NbTi₄N₅ in I4/m, (310) face
functional: r²SCAN
vacuum work function: 2.8 eV

ReTi₂Zr₆ in C2/m, (111) face
functional: r²SCAN
vacuum work function: 3.1 eV